Relaxed structures from a DFT study of these cases:
- C on O's site with added F near the interface of amorphous SiO2 on amorphous InGaZnO4
- C on O's site near the interface of amorphous SiO2 on amorphous InGaZnO4

They can include metastable forms and reference structures, such as a clean host or a free molecule. Learned potentials proposed many of the starting structures, and made any amorphous part.

A periodic cell (CFGa20In20O149Si35Zn20, charge +4, net moment 1 μB), relaxed in r2SCAN:
246
Lattice="11 0 0 0 11 0 0 0 26.3236" pbc="T T T"
Si 9.375 10.114 0.099
O 7.703 10.034 0.258
O 6.673 1.861 0.378
Zn 0.533 5.712 0.431
O 4.591 10.26 0.452
Zn 8.7 2.171 0.617
O 4.579 3.683 0.63
O 1.646 7.384 0.587
Ga 6.241 0.129 0.715
O 9.851 0.571 0.686
O 1.922 2.399 0.701
O 1.841 10.3 0.782
In 5.439 5.756 0.926
O 9.64 5.925 0.957
O 10.098 9.017 1.067
O 6.744 7.428 1.153
In 0.785 0.878 1.644
In 8.776 7.513 1.817
Zn 2.861 3.715 1.914
Ga 0.967 8.703 1.867
O 9.043 3.271 2.144
O 1.082 4.762 2.155
O 6.184 0.025 2.573
Zn 4.574 9.559 2.595
O 4.36 5.574 2.68
Ga 10.653 3.742 2.843
O 2.633 8.624 2.857
O 6.103 3.114 3.09
O 10.901 7.536 3.083
O 0.591 10.311 3.211
O 3.597 0.045 3.339
O 0.379 2.098 3.271
Zn 7.868 10.594 3.372
O 8.254 8.751 3.454
In 4.887 1.575 3.595
Zn 7.909 2.76 3.573
O 3.23 2.921 3.629
Zn 3.583 7.107 3.573
Ga 5.589 4.727 3.787
O 7.144 5.766 3.809
Zn 0.841 5.983 3.778
Ga 2.249 10.107 4.122
O 5.084 8.363 4.164
O 8.566 1.054 4.378
Zn 6.815 7.607 4.362
O 10.344 4.7 4.47
In 10.74 0.75 4.758
In 9.939 8.344 4.767
O 2.398 6.279 4.903
Ga 2.696 2.258 5.258
O 1.814 0.625 5.442
O 7.419 3.439 5.53
O 4.896 4.776 5.49
In 8.419 5.297 5.464
O 6.667 10.613 5.638
O 2.57 9.089 5.681
O 4.515 1.901 5.759
O 8.266 7.386 5.817
O 10.176 10.043 5.83
Zn 4.561 8.733 6.039
O 0.08 7.102 6.1
Ga 3.236 5.141 6.199
O 10.372 2.125 6.335
O 2.021 3.682 6.324
Zn 0.024 3.956 6.255
C 7.194 9.889 6.338
In 8.306 1.788 6.476
Ga 1.816 7.581 6.454
Ga 5.755 3.653 6.735
O 5.851 7.662 7.045
O 9.563 4.997 7.257
O 4.39 10.213 7.34
O 2.991 6.498 7.415
In 2.16 10.543 7.425
Ga 4.702 1.05 7.516
O 6.364 1.936 7.523
Ga 7.521 8.229 7.587
F 8.363 0.015 7.722
O 6.748 4.987 7.71
Ga 10.257 6.693 7.721
Zn 10.176 9.816 7.766
O 4.205 4.055 7.945
O 2.941 1.455 7.97
O 1.427 8.618 8.112
O 9.259 8.149 8.256
O 0.402 0.113 8.422
Zn 10.61 1.823 8.376
Ga 2.568 3.185 8.418
O 8.711 2.423 8.522
Zn 5.47 6.418 8.487
Ga 8.024 4.138 8.725
O 0.737 3.373 8.792
O 0.459 6.194 8.996
O 6.963 9.051 9.254
Ga 6.967 1.486 9.398
In 4.905 9.616 9.406
O 5.216 0.716 9.493
In 2.331 7.081 9.452
O 4.359 7.666 9.59
Ga 10.86 4.641 9.808
Zn 4.939 4.106 9.942
O 2.87 10.234 9.915
O 6.723 3.287 9.999
O 9.03 5.011 9.982
Zn 0.975 9.67 10.064
O 3.252 3.01 10.248
O 6.237 6.063 10.519
O 3.482 5.573 10.567
O 10.237 10.262 10.647
In 3.145 1.039 10.778
In 8.319 9.475 10.787
O 7.774 0.703 10.871
Ga 7.926 5.871 11.273
O 1.513 8.114 11.256
O 9.905 2.575 11.399
O 0.642 4.952 11.419
Ga 4.722 6.747 11.399
Ga 10.5 0.827 11.635
Zn 2.49 4.23 11.564
O 8.969 7.333 11.643
O 1.282 1.294 11.823
In 7.877 2.681 11.862
O 4.633 8.456 12.204
In 0.165 6.867 12.355
O 5.793 2.482 12.503
O 7.615 4.645 12.601
O 7.493 9.402 12.717
Zn 10.828 3.774 12.76
O 3.661 0.912 12.853
O 4.498 5.638 13.093
In 2.678 8.723 13.115
O 9.923 10.976 13.241
Zn 7.92 0.138 13.544
Si 5.075 1.371 13.493
O 2.407 4.039 13.466
O 2.11 6.729 13.529
O 10.244 5.457 13.633
Zn 8.524 7.905 13.573
Ga 5.734 9.119 13.618
O 10.443 8.364 13.663
O 5.939 0.049 13.785
In 1.803 1.511 13.893
O 8.247 2.014 13.945
In 5.976 4.291 13.882
O 1.357 10.204 13.873
Si 3.058 5.462 13.965
Si 10.775 9.875 14.119
O 10.909 2.488 14.179
O 6.703 7.743 14.472
O 4.98 2.526 14.651
O 4.076 9.141 14.685
Si 9.467 2.451 14.965
Si 9.79 5.392 15.191
O 8.694 6.594 15.426
O 9.105 3.952 15.452
O 3.461 5.523 15.519
O 6.388 5.258 15.556
O 10.209 10 15.625
O 2.533 1.764 15.737
Si 7.054 6.687 15.693
O 0.078 5.57 16.126
O 9.613 1.477 16.226
Si 4.048 9.574 16.28
O 5.332 10.529 16.431
O 7.845 10.646 16.643
O 2.705 10.346 16.716
Si 9.434 10.938 16.697
O 4.434 3.61 17.019
Si 2.536 0.927 17.119
Si 3.623 4.998 17.055
O 6.691 7.308 17.128
O 4.244 8.306 17.226
Si 6.479 0.093 17.409
O 6.299 1.702 17.504
O 2.118 4.835 17.643
Si 0.6 5.405 17.644
O 1.175 1.149 17.949
Si 4.954 2.464 18.022
O 4.52 5.947 18.023
Si 5.306 7.355 17.989
O 3.764 1.365 18.09
O 10.025 10.683 18.161
O 0.569 6.89 18.288
O 10.605 4.431 18.472
O 6.409 10.458 18.892
Si 10.996 0.714 18.958
O 10.062 1.981 19.325
O 5.757 7.951 19.433
O 5.289 3.124 19.458
O 2.561 7.912 19.71
Si 10.343 3.499 19.77
Si 1.052 7.314 19.759
Si 5.796 9.482 20.019
O 0.597 0.024 20.277
O 3.105 4.246 20.435
O 0.086 8.435 20.415
O 4.251 9.818 20.374
O 0.668 3.445 20.696
Si 4.656 3.913 20.701
O 9.088 4.052 20.665
O 1.073 6.005 20.704
O 5.378 5.344 20.991
Si 3.263 8.682 20.955
Si 1.699 4.587 21.133
Si 0.607 9.737 21.241
O 6.585 9.633 21.421
O 2.099 9.421 21.8
O 4.028 7.574 21.876
O 4.802 3.01 22.038
Si 8.752 3.937 22.235
Si 5.036 6.359 22.2
O 7.404 3.104 22.536
O 10.687 10.015 22.523
O 1.894 4.646 22.737
O 6.448 6.991 22.666
O 5.956 0.846 22.814
O 8.905 8.108 22.911
Si 6.63 10.384 22.865
Si 5.984 2.44 22.969
O 10.054 3.308 22.969
O 8.581 5.413 22.976
O 8.207 10.656 23.15
Si 7.929 6.879 23.256
O 4.374 5.472 23.425
Si 9.398 9.604 23.351
Si 2.908 4.966 23.928
O 5.975 9.552 24.094
O 5.65 2.829 24.52
Si 10.527 3.294 24.51
O 0.691 2.184 24.734
O 2.915 3.598 24.833
O 2.358 6.238 24.808
O 7.755 6.898 24.895
O 9.785 9.698 24.933
O 10.892 4.773 25.125
O 2.97 0.825 25.236
O 2.885 9.013 25.157
O 9.11 3.03 25.314
Si 2.174 2.27 25.404
In 8.724 5.141 25.628
In 6.29 8.316 25.625
Si 2.815 7.484 25.739
Si 3.071 10.39 26.014
Si 5.853 3.172 26.071
O 4.389 7.214 26.165
O 6.827 4.492 26.266

A periodic cell (CFGa20In20O149Si35Zn20, charge +4, net moment 1 μB), relaxed in r2SCAN:
246
Lattice="11 0 0 0 11 0 0 0 26.3236" pbc="T T T"
O 6.906 4.556 0.003
Si 9.356 10.119 0.054
O 4.735 10.313 0.103
O 7.666 9.986 0.199
Zn 0.503 5.885 0.341
O 9.844 0.57 0.423
Zn 8.889 2.137 0.416
O 6.754 1.908 0.465
O 1.591 7.549 0.494
O 4.675 3.766 0.59
Ga 6.289 0.158 0.715
O 2.182 2.522 0.668
O 2.095 10.414 0.808
In 5.423 5.813 0.891
O 9.612 6.081 0.935
O 6.609 7.522 1.149
O 10.05 9.085 1.137
In 8.615 7.642 1.727
Ga 0.948 8.877 1.764
Zn 3.042 3.895 1.878
O 9.087 3.32 1.952
O 1.135 4.827 1.977
In 1.968 1.076 2.136
O 6.037 10.812 2.502
Ga 10.694 3.788 2.627
O 4.317 5.455 2.67
Zn 4.606 9.442 2.677
O 2.773 8.533 2.832
Zn 7.839 2.495 3.075
O 0.11 7.682 3.105
O 0.719 10.4 3.108
O 0.54 2.248 3.166
O 6.004 2.861 3.203
O 3.196 2.596 3.426
O 3.506 10.994 3.401
Zn 0.93 6.015 3.518
O 8.166 8.562 3.577
Zn 3.732 7.04 3.68
Ga 5.508 4.519 3.795
Zn 7.477 10.343 3.751
O 6.997 5.604 3.865
O 8.557 0.945 3.992
In 5.061 1.232 4.059
Ga 2.208 9.889 4.1
O 10.345 4.78 4.246
In 10.615 0.881 4.36
O 5.142 8.286 4.356
Zn 6.836 7.396 4.707
In 9.88 8.105 4.698
O 2.392 6.124 4.837
Ga 2.525 2.247 5.119
In 8.385 4.883 5.288
O 6.336 10.952 5.305
O 1.588 0.65 5.405
O 4.758 4.643 5.488
O 7.192 3.197 5.691
O 2.282 9.054 5.696
O 10.087 10.037 5.719
O 8.507 6.939 5.81
O 4.184 1.89 5.947
O 10.114 2.208 5.993
Zn 10.964 3.945 5.953
Zn 5.219 9.376 6.035
Ga 1.862 7.368 6.139
O 1.854 3.624 6.209
O 0.072 7.316 6.211
In 7.874 1.27 6.257
Ga 3.159 4.98 6.34
C 9.643 10.827 6.633
Ga 5.593 3.503 6.756
O 9.513 4.798 7.173
O 6.199 8.009 7.173
In 1.976 10.509 7.201
O 2.868 6.503 7.391
Ga 9.855 6.629 7.438
O 4.115 10.178 7.397
O 10.466 0.025 7.631
Ga 4.428 0.937 7.702
O 6.011 1.862 7.687
O 6.44 4.874 7.844
O 3.89 3.974 7.917
Zn 10.294 2.128 7.963
F 7.345 10.646 8.111
O 2.615 1.23 8.336
O 9.104 8.146 8.284
Ga 7.391 8.759 8.287
O 8.419 2.225 8.361
Zn 5.544 6.598 8.4
Ga 2.376 3.054 8.542
O 1.389 9.104 8.65
Ga 7.816 3.964 8.706
O 0.558 3.32 8.826
O 0.243 6.343 8.801
Zn 10.475 9.311 8.771
Ga 6.829 1.321 9.384
In 2.209 7.095 9.366
O 4.293 7.687 9.525
Ga 10.72 4.796 9.629
O 5.012 0.589 9.729
Zn 4.896 4.158 9.823
O 8.863 4.987 9.849
O 6.61 3.139 10.045
O 6.908 8.899 10.049
In 4.874 9.54 10.148
O 3.215 3.07 10.291
O 6.133 5.939 10.489
O 10.363 10.367 10.505
O 3.314 5.629 10.553
Zn 1.23 9.748 10.589
O 7.662 0.624 10.913
In 3.195 1.157 10.983
O 3.028 10.12 11.126
Ga 7.859 5.861 11.215
O 9.71 2.561 11.339
O 0.462 4.979 11.316
O 1.476 7.955 11.261
In 8.412 9.646 11.321
Ga 4.654 6.653 11.368
Zn 2.311 4.286 11.526
Ga 10.527 0.956 11.649
O 8.88 7.318 11.731
O 1.251 1.526 11.844
In 7.714 2.547 11.889
O 4.793 8.378 12.169
In 0.191 6.834 12.435
O 5.699 2.555 12.602
Zn 10.47 3.848 12.594
O 7.648 4.598 12.563
In 2.734 8.83 13.005
O 3.541 1.173 13.093
O 4.486 5.604 13.072
O 9.85 10.891 13.052
O 7.592 9.416 13.23
O 2.346 4.101 13.461
O 2.159 6.792 13.545
Si 5.026 1.438 13.623
O 5.819 0.052 13.685
O 10.192 5.478 13.666
Zn 8.533 7.726 13.701
O 10.428 8.354 13.668
Ga 5.761 9.016 13.699
O 1.329 10.212 13.727
In 6.02 4.357 13.892
In 1.772 1.947 13.958
Si 3.063 5.501 13.964
Si 10.776 9.894 14.012
O 8.187 1.992 14.053
O 10.773 2.591 14.06
Zn 7.767 0.122 14.176
O 6.557 7.463 14.428
O 4.087 9.092 14.652
O 5.157 2.557 14.812
Si 9.431 2.519 14.986
Si 9.787 5.415 15.236
O 9.077 3.999 15.515
O 3.493 5.498 15.512
O 8.673 6.609 15.481
O 10.234 10.119 15.528
O 6.451 5.113 15.674
Si 7.011 6.592 15.737
O 2.31 1.919 15.877
O 0.099 5.619 16.115
O 9.722 1.571 16.245
Si 4.042 9.606 16.225
O 5.361 10.543 16.309
O 7.858 10.801 16.381
Si 9.483 0.023 16.631
O 2.713 10.421 16.587
Si 2.474 0.953 17.142
O 4.414 3.62 17.079
Si 3.612 5.008 17.066
O 6.657 7.321 17.113
O 4.25 8.39 17.231
Si 6.494 0.123 17.294
O 6.285 1.711 17.46
O 2.105 4.862 17.642
Si 0.602 5.464 17.646
Si 4.942 2.446 18.041
O 4.484 6 18.006
Si 5.281 7.397 17.986
O 1.174 1.002 18.084
O 3.761 1.337 18.068
O 9.91 10.72 18.133
O 0.598 6.963 18.252
O 10.572 4.509 18.446
O 6.533 10.391 18.718
Si 10.888 0.715 19.003
O 10.014 2.048 19.261
O 5.781 7.971 19.416
O 5.331 3.046 19.486
O 2.607 8.056 19.606
Si 10.309 3.56 19.736
Si 1.143 7.364 19.713
Si 5.896 9.523 19.936
O 4.361 9.915 20.285
O 0.322 0.036 20.381
O 3.104 4.031 20.422
O 0.158 8.409 20.452
O 0.638 3.488 20.643
O 9.078 4.132 20.642
O 1.277 6.01 20.573
Si 4.673 3.855 20.713
O 5.266 5.357 20.886
Si 3.326 8.81 20.856
Si 1.74 4.56 21.083
Si 0.611 9.736 21.282
O 6.739 9.751 21.278
O 2.177 9.59 21.679
O 4.039 7.664 21.767
O 4.897 3.038 22.088
Si 5.013 6.416 22.083
Si 8.793 3.984 22.227
O 7.5 3.07 22.504
O 6.468 6.986 22.453
O 1.908 4.696 22.684
O 10.805 9.866 22.655
O 6.056 0.85 22.828
O 8.897 8.061 22.834
Si 6.739 10.388 22.785
O 10.152 3.421 22.904
Si 6.089 2.442 22.993
O 8.539 5.42 23.01
O 8.312 10.628 23.133
Si 7.862 6.896 23.213
O 4.369 5.583 23.348
Si 9.435 9.501 23.376
Si 2.922 5.05 23.874
O 6.037 9.426 23.859
O 5.804 2.848 24.548
Si 10.573 3.447 24.463
O 2.342 6.316 24.749
O 0.741 2.37 24.762
O 3.001 3.689 24.768
O 7.602 6.943 24.838
O 2.862 9.09 25.039
O 9.73 9.442 24.964
O 2.974 0.905 25.109
O 10.882 4.945 25.063
O 9.125 3.182 25.2
Si 2.249 2.368 25.367
In 8.722 5.261 25.586
In 6.181 8.452 25.594
Si 2.782 7.581 25.666
Si 3.156 10.468 25.869
Si 5.976 3.215 26.101
O 4.329 7.279 26.149

A periodic cell (CFGa20In20O149Si35Zn20, charge +3), relaxed in r2SCAN:
246
Lattice="11 0 0 0 11 0 0 0 26.3236" pbc="T T T"
O 6.853 4.468 0.04
Si 9.403 10.071 0.08
O 7.733 10.013 0.21
O 6.671 1.817 0.329
Zn 0.592 5.695 0.428
O 4.537 10.245 0.363
Ga 6.205 0.064 0.56
O 9.911 0.53 0.637
Zn 8.708 2.074 0.562
O 4.585 3.674 0.615
O 1.668 7.368 0.603
O 1.923 2.389 0.711
O 1.793 10.265 0.735
In 5.474 5.756 1.01
O 9.711 5.861 1.068
O 6.827 7.373 1.111
O 10.102 8.972 1.057
In 0.814 0.881 1.658
Zn 2.97 3.771 1.882
In 8.832 7.469 1.896
Ga 0.958 8.7 1.863
O 9.182 3.179 2.051
O 1.177 4.784 2.161
O 6.127 10.899 2.399
Zn 4.521 9.56 2.575
O 4.319 5.513 2.693
Ga 10.684 3.836 2.787
O 2.598 8.631 2.866
O 6.138 3.064 3.05
O 10.877 7.604 3.131
O 3.477 0.118 3.156
O 0.572 10.377 3.182
Zn 7.816 10.504 3.208
O 0.578 2.232 3.394
In 4.979 1.448 3.47
Zn 7.99 2.769 3.502
O 8.226 8.688 3.473
O 3.441 2.903 3.599
Zn 3.598 7.105 3.607
Ga 5.548 4.627 3.829
O 7.021 5.784 3.82
Zn 0.821 6.055 3.816
O 8.691 0.966 3.954
O 5.029 8.376 4.131
Ga 2.25 10.139 4.098
O 10.278 4.806 4.36
Zn 6.758 7.641 4.44
In 10.633 0.668 4.73
Ga 2.061 2.415 4.651
O 2.376 6.357 4.898
In 9.865 8.368 4.859
O 5.765 0.214 5.13
O 1.806 0.701 5.35
O 7.566 3.406 5.362
In 8.343 5.295 5.442
O 4.763 4.674 5.485
O 2.587 9.19 5.688
C 6.808 10.956 5.825
O 1.771 3.729 5.921
O 8.24 7.356 5.851
O 10.212 10.044 5.945
Zn 10.857 3.974 6.149
O 0.064 7.149 6.143
Zn 4.742 8.916 6.056
O 10.205 2.119 6.197
Ga 3.048 5.102 6.21
O 6.972 9.738 6.155
In 8.088 1.648 6.353
Ga 1.801 7.687 6.457
Ga 5.515 3.866 6.958
O 5.811 7.593 7.062
O 5.963 2.138 7.216
O 9.518 4.986 7.247
In 2.181 10.652 7.333
O 2.792 6.495 7.413
Ga 7.455 8.328 7.515
O 4.342 10.212 7.519
Ga 10.188 6.699 7.73
O 3.871 4.205 7.826
O 6.73 4.988 7.765
Zn 10.215 9.869 7.924
Ga 4.815 0.963 7.955
O 3.06 1.492 8.06
Zn 10.642 1.899 8.151
O 9.214 8.196 8.241
O 1.453 8.728 8.172
O 0.483 0.238 8.387
O 8.67 2.301 8.355
F 8.287 10.842 8.385
Zn 5.532 6.44 8.603
Ga 2.622 3.171 8.657
Ga 8.008 4.025 8.684
O 0.78 3.381 8.824
O 0.32 6.227 9.076
In 2.261 7.027 9.436
O 6.907 8.711 9.35
O 5.68 0.524 9.538
Ga 7.438 1.21 9.519
O 4.316 7.566 9.641
In 4.94 9.498 9.581
Ga 10.799 4.613 9.843
O 6.92 3.051 9.962
O 8.95 4.952 9.957
Zn 1.101 9.637 10.068
O 3.015 10.24 10.177
O 3.391 2.971 10.402
O 10.296 10.144 10.518
O 6.072 5.729 10.619
Zn 5.242 3.694 10.703
O 3.218 5.623 10.692
In 8.463 9.142 10.678
In 2.988 1.038 11.033
O 8.162 0.646 11.132
O 9.906 2.637 11.342
Ga 7.845 5.757 11.288
O 1.501 8.099 11.304
Ga 4.591 6.625 11.439
Ga 10.322 0.78 11.516
O 0.577 4.91 11.453
Zn 2.425 4.21 11.646
O 8.947 7.184 11.626
O 1.129 1.272 11.898
In 7.901 2.709 11.964
O 5.724 2.409 12.213
O 4.618 8.357 12.213
In 0.188 6.808 12.394
O 7.451 9.259 12.543
O 7.527 4.631 12.704
Zn 10.809 3.722 12.798
O 3.596 1.043 13.023
O 4.456 5.514 13.136
In 2.669 8.698 13.119
Zn 7.89 0.08 13.218
O 9.897 10.912 13.164
O 5.931 0.045 13.544
Si 5.126 1.468 13.454
O 2.304 4.018 13.542
O 2.094 6.708 13.58
Zn 8.493 7.879 13.55
O 10.398 8.328 13.631
Ga 5.739 9.125 13.555
O 10.196 5.423 13.664
O 1.324 10.162 13.894
In 1.711 1.478 14.004
O 8.206 1.938 13.958
Si 3.016 5.419 14.013
In 5.956 4.23 14.11
Si 10.732 9.847 14.08
O 10.826 2.462 14.225
O 6.756 7.864 14.551
O 5.225 2.441 14.711
O 4.09 9.167 14.657
Si 9.386 2.41 14.997
Si 9.742 5.35 15.22
O 9.006 3.924 15.462
O 8.697 6.587 15.493
O 6.323 5.407 15.647
O 3.429 5.527 15.559
O 10.146 9.992 15.578
O 2.373 1.883 15.826
Si 7.07 6.789 15.763
O 0.053 5.478 16.139
Si 4.072 9.638 16.241
O 9.553 1.455 16.274
O 5.364 10.586 16.378
O 2.731 10.422 16.659
Si 9.422 10.9 16.708
O 7.849 10.586 16.784
Si 2.536 0.986 17.133
O 4.473 3.667 17.061
Si 3.629 5.026 17.094
O 6.713 7.411 17.204
O 4.257 8.391 17.227
Si 6.465 0.113 17.431
O 6.342 1.726 17.535
O 2.129 4.837 17.692
Si 0.59 5.34 17.652
Si 4.987 2.489 18.02
O 4.5 6.022 18.039
Si 5.293 7.425 18.006
O 1.235 1.14 18.063
O 3.8 1.391 18.076
O 10.113 10.609 18.126
O 0.506 6.823 18.307
O 10.626 4.324 18.463
O 6.278 10.501 18.923
Si 0.028 0.639 18.978
O 10.064 1.879 19.365
O 5.309 3.127 19.477
O 5.697 7.985 19.48
O 2.507 7.874 19.727
Si 10.364 3.404 19.764
Si 1.003 7.255 19.77
Si 5.714 9.516 20.058
O 0.614 10.934 20.295
O 0.029 8.361 20.44
O 4.166 9.807 20.445
O 3.12 4.254 20.467
O 9.095 3.969 20.621
O 0.69 3.379 20.699
Si 4.671 3.904 20.716
O 1.04 5.948 20.719
O 5.409 5.326 21.027
Si 3.21 8.626 20.984
Si 1.693 4.543 21.145
Si 0.569 9.659 21.26
O 6.522 9.668 21.454
O 3.997 7.523 21.889
O 2.036 9.309 21.861
O 4.803 2.989 22.048
Si 8.748 3.91 22.187
Si 5.024 6.332 22.229
O 7.414 3.061 22.51
O 10.636 10.001 22.512
O 1.874 4.611 22.755
O 8.56 5.414 22.815
O 6.404 6.993 22.755
O 5.931 0.846 22.913
O 8.856 8.098 22.891
Si 6.603 10.383 22.911
Si 5.99 2.446 22.985
O 10.052 3.322 22.956
Si 7.93 6.83 23.233
O 8.181 10.642 23.192
O 4.356 5.434 23.438
Si 9.368 9.576 23.354
Si 2.897 4.922 23.942
O 5.965 9.548 24.151
O 5.683 2.91 24.518
Si 10.498 3.3 24.501
O 0.652 2.187 24.747
O 2.906 3.55 24.835
O 2.359 6.179 24.851
O 7.824 6.806 24.878
O 9.806 9.63 24.919
O 10.865 4.77 25.142
O 2.856 8.957 25.123
O 2.898 0.789 25.194
O 9.077 3.025 25.29
Si 2.14 2.24 25.405
In 6.34 8.222 25.593
In 8.744 5.11 25.756
Si 2.832 7.448 25.751
Si 3.022 10.349 25.966
Si 5.873 3.17 26.085
O 4.41 7.182 26.177

A periodic cell (CFGa20In20O149Si35Zn20, charge +3), relaxed in r2SCAN:
246
Lattice="11 0 0 0 11 0 0 0 26.3236" pbc="T T T"
Si 9.586 10.111 0.03
O 6.857 1.613 0.222
O 6.584 4.341 0.265
O 7.97 9.979 0.267
O 4.546 10.318 0.352
Zn 8.793 1.94 0.498
Zn 0.389 5.822 0.495
Ga 6.356 10.833 0.489
O 10.11 0.554 0.59
O 1.677 7.324 0.619
O 4.515 2.675 0.66
O 1.851 10.24 0.744
O 1.854 2.45 0.753
O 6.795 7.599 0.945
O 10.29 8.97 0.952
O 9.503 5.967 1.155
In 5.713 5.931 1.391
In 0.918 0.846 1.702
In 8.767 7.76 1.74
Zn 2.698 3.936 1.898
Ga 0.995 8.683 1.865
O 9.078 3.148 1.99
O 0.946 4.803 2.167
O 6.045 10.862 2.353
In 4.62 1.569 2.458
O 4.068 5.359 2.506
Zn 4.477 9.544 2.607
Ga 10.567 3.738 2.817
O 2.591 8.61 2.886
O 6.002 2.944 3.021
O 10.879 7.582 3.082
O 3.388 0.114 3.151
O 0.559 10.361 3.176
O 0.501 2.171 3.419
Zn 7.82 2.692 3.371
O 6.651 5.7 3.445
O 8.197 8.785 3.445
O 3.323 2.943 3.495
Zn 3.498 7.021 3.59
Zn 7.411 10.534 3.656
Ga 5.237 4.415 3.757
Zn 0.698 6.002 3.846
O 4.973 8.246 4.062
Ga 2.201 10.094 4.143
O 8.519 1.014 4.165
Zn 6.722 7.552 4.284
O 10.163 4.707 4.37
Ga 2.046 2.343 4.63
In 10.563 0.578 4.738
In 9.851 8.242 4.795
O 2.3 6.262 4.876
O 7.325 3.451 5.278
In 8.26 5.225 5.318
O 1.814 0.653 5.37
O 4.666 4.622 5.458
O 8.18 7.213 5.563
O 6.471 10.085 5.565
O 2.625 9.083 5.692
O 10.678 9.798 5.807
O 1.69 3.652 5.883
Zn 4.717 8.768 6.098
In 8.023 1.769 6.244
O 10.175 2.048 6.199
Zn 10.797 3.907 6.181
Ga 2.966 5 6.211
O 0.011 6.982 6.164
Ga 1.74 7.599 6.465
C 7.333 9.91 6.491
O 8.319 10.704 6.599
Ga 5.455 3.668 6.84
O 5.873 1.865 6.932
O 5.837 7.47 7.048
O 9.35 4.859 7.195
In 2.141 10.538 7.305
O 2.791 6.405 7.394
O 4.303 10.045 7.624
O 3.789 3.966 7.723
Zn 10.172 9.695 7.731
O 6.562 4.798 7.765
Ga 10.123 6.512 7.767
Ga 7.31 8.346 7.752
Ga 4.826 0.78 7.969
Zn 10.556 1.745 8.152
O 9.161 8.053 8.182
O 1.429 8.619 8.181
O 3.048 1.269 8.277
O 8.556 2.182 8.319
O 0.393 0.062 8.352
Zn 5.401 6.318 8.544
Ga 2.563 3.015 8.67
Ga 7.961 3.983 8.652
O 0.724 3.184 8.862
O 0.307 5.945 9.022
F 8.38 10.646 9.041
In 2.188 6.873 9.428
O 5.703 0.454 9.575
O 4.239 7.517 9.592
O 6.861 8.555 9.575
Ga 7.434 1.203 9.664
O 8.896 4.97 9.897
In 4.921 9.418 9.854
O 6.908 3.034 9.979
Ga 10.725 4.363 10.003
Zn 1.049 9.592 10.027
O 3.381 2.945 10.401
O 3.305 5.525 10.643
O 6.069 5.716 10.564
O 2.999 10.093 10.633
Zn 5.224 3.726 10.68
In 8.54 9.175 10.721
O 10.385 10.184 10.758
In 2.958 1.048 11.049
Ga 7.832 5.835 11.217
O 1.469 8.01 11.192
O 8.247 0.873 11.311
O 9.996 2.837 11.269
Ga 4.614 6.617 11.389
O 0.634 4.967 11.472
Ga 10.338 0.889 11.585
O 8.969 7.216 11.616
Zn 2.466 4.198 11.668
O 1.133 1.419 11.945
In 7.972 2.89 12
O 4.751 8.412 12.09
O 5.74 2.566 12.264
In 0.208 6.851 12.412
O 7.524 9.366 12.572
O 7.543 4.785 12.709
Zn 0.018 3.836 12.933
In 2.731 8.851 12.875
O 3.614 1.143 13.032
O 4.483 5.627 13.129
O 9.936 0.066 13.275
Zn 7.923 0.205 13.269
O 5.956 0.139 13.501
Si 5.143 1.562 13.463
O 2.163 6.884 13.546
Zn 8.514 7.913 13.543
Ga 5.804 9.199 13.519
O 2.288 4.187 13.563
O 10.399 8.411 13.577
O 10.23 5.496 13.709
O 1.355 10.202 13.839
In 1.72 1.446 14.041
O 8.236 2.084 13.983
Si 3.042 5.578 14.003
In 5.954 4.295 14.092
Si 10.758 9.905 14.074
O 10.871 2.525 14.271
O 6.786 7.909 14.531
O 4.139 9.248 14.549
O 5.255 2.499 14.744
Si 9.425 2.482 15.037
Si 9.778 5.421 15.265
O 9.072 3.989 15.541
O 8.731 6.656 15.53
O 6.363 5.458 15.635
O 3.468 5.627 15.553
O 10.201 9.995 15.591
O 2.414 1.984 15.817
Si 7.096 6.846 15.757
Si 4.123 9.689 16.147
O 0.108 5.545 16.158
O 9.579 1.467 16.272
O 5.431 10.61 16.358
O 2.801 10.509 16.56
Si 9.467 10.909 16.71
O 7.894 10.602 16.838
O 4.553 3.738 17.046
Si 2.603 1.052 17.096
Si 3.679 5.081 17.07
O 4.263 8.434 17.14
O 6.721 7.479 17.191
Si 6.498 0.146 17.446
O 6.392 1.763 17.543
O 2.191 4.829 17.672
Si 0.653 5.324 17.656
O 1.298 1.149 18.026
Si 5.046 2.555 18.008
O 4.514 6.088 18.035
Si 5.29 7.497 17.97
O 3.855 1.459 18.053
O 10.187 10.589 18.108
O 10.708 4.268 18.436
O 0.556 6.777 18.363
Si 0.119 0.606 18.947
O 6.264 10.564 18.951
O 10.15 1.826 19.368
O 5.353 3.199 19.473
O 5.668 8.056 19.455
Si 10.44 3.356 19.74
Si 1.038 7.221 19.821
O 2.534 7.863 19.775
Si 5.696 9.566 20.076
O 0.744 10.88 20.233
O 0.041 8.328 20.448
O 3.177 4.315 20.506
O 4.149 9.847 20.486
O 9.143 3.891 20.562
O 0.754 3.359 20.695
Si 4.731 3.961 20.73
O 1.074 5.939 20.807
Si 3.212 8.648 21.023
O 5.473 5.387 21.072
Si 1.735 4.523 21.186
Si 0.582 9.643 21.231
O 6.495 9.667 21.495
O 4.024 7.569 21.936
O 2.018 9.289 21.906
O 4.868 3.04 22.058
Si 8.766 3.949 22.116
Si 5.026 6.363 22.272
O 10.561 10.039 22.386
O 7.473 3.064 22.508
O 8.482 5.506 22.5
O 1.913 4.511 22.798
O 5.937 0.871 22.907
O 6.354 7.066 22.935
Si 6.606 10.411 22.941
Si 6.044 2.47 22.994
O 10.067 3.505 22.975
O 8.832 8.112 23.029
Si 7.949 6.792 23.246
O 8.182 10.665 23.215
Si 9.384 9.615 23.349
O 4.362 5.45 23.46
Si 2.903 4.942 23.977
O 6.012 9.644 24.263
O 5.768 2.922 24.537
Si 10.488 3.43 24.524
O 0.684 2.355 24.739
O 2.316 6.246 24.763
O 7.803 6.569 24.87
O 9.974 9.742 24.85
O 2.965 3.644 24.978
O 2.919 8.935 25.148
O 2.822 0.814 25.209
O 10.745 4.877 25.238
O 9.062 3.032 25.279
In 6.113 7.916 25.279
Si 2.151 2.305 25.455
Si 2.826 7.414 25.761
In 8.571 4.96 25.989
Si 3.049 10.363 25.954
Si 5.87 2.903 26.139
O 4.385 7.04 26.2
